ωB97X-D3(BJ) predicts that gaseous BCl2(OSiH3)⁻ (doublet, anion of: dichloro(siloxy)borane) (remark: the ion is at best metastable) has a Hirshfeld charge on the B atom of -0.03 e, a Hirshfeld charge on each Cl atom of -0.28 e, a Hirshfeld charge on the siloxo ligand of -0.41 e, a Hirshfeld spin population on the B atom of 0.55, a Hirshfeld spin population on each Cl atom of 0.10 and a Hirshfeld spin population on the siloxo ligand of 0.24.